Calculated properties

Within r²SCAN+rVV10, triclinic C13H12O2 in P-1 is found to have a second-order elastic constant C45 of 0.7 GPa, a second-order elastic constant C46 of -1.7 GPa and a second-order elastic constant C56 of -0.4 GPa.
monoclinic TlK3Cl6 in P21/c was studied in r²SCAN+rVV10, where its second-order elastic constant C11 equals 22.0 GPa, its second-order elastic constant C12 equals 17.7 GPa, its second-order elastic constant C13 equals 11.4 GPa, its second-order elastic constant C22 equals 38.1 GPa, its second-order elastic constant C23 equals 12.9 GPa and its second-order elastic constant C33 equals 33.1 GPa.
Within DFT (r2SCAN), tetragonal Ir6FeMn in P4/mmm is found to have a second-order elastic constant C11 of 438 GPa, a second-order elastic constant C12 of 224 GPa, a second-order elastic constant C13 of 221 GPa, a second-order elastic constant C33 of 445 GPa, a second-order elastic constant C44 of 211 GPa and a second-order elastic constant C66 of 219 GPa.
Within DFT (r2SCAN), Sc4CoCu2Al in R-3m is found to have a second-order elastic constant C11 of 153 GPa, a second-order elastic constant C12 of 71.9 GPa, a second-order elastic constant C13 of 42.5 GPa, a second-order elastic constant C33 of 178 GPa, a second-order elastic constant C44 of 46.1 GPa and a second-order elastic constant C14 of -12.1 GPa.
monoclinic Ga2Ba3Sb4 in C2/c was studied in r²SCAN+rVV10, where its second-order elastic constant C11 equals 61.0 GPa, its second-order elastic constant C12 equals 16.7 GPa, its second-order elastic constant C13 equals 23.4 GPa, its second-order elastic constant C22 equals 84.1 GPa, its second-order elastic constant C23 equals 18.4 GPa and its second-order elastic constant C33 equals 56.0 GPa.
Within r²SCAN+rVV10, triclinic Lu2Te5O13 in P-1 is found to have a second-order elastic constant C45 of 1.4 GPa, a second-order elastic constant C46 of 0.6 GPa and a second-order elastic constant C56 of -4.8 GPa.
Within DFT (r2SCAN), hexagonal V6HfP4 in P-6m2 is found to have a second-order elastic constant C11 of 288 GPa, a second-order elastic constant C12 of 169 GPa, a second-order elastic constant C13 of 108 GPa, a second-order elastic constant C33 of 317 GPa and a second-order elastic constant C44 of 114 GPa.
monoclinic LaC in C2/m was studied in r²SCAN+rVV10, where its second-order elastic constant C46 equals -1.1 GPa.